DFT results

Calculations on a pair made of indium on the hafnium site and an interstitial hydrogen atom in monoclinic HfO₂ (net spin moment: 1 μB for charge -1, 0 μB for charge -2, metastable defect configuration for charge -2) with HISS (remark: one charge is never the lowest (negative U); the pair isn't bound at some charges; this method missed its lab check) yield a transition level above valence band (-1/-2) of 6.55 eV and a transition level below conduction band (-1/-2) of 0.02 eV.